tetragonal Ag2GaBSe4 in I-4 by PET-OMAD-S (machine-learned potential) → incompressibility 67 GPa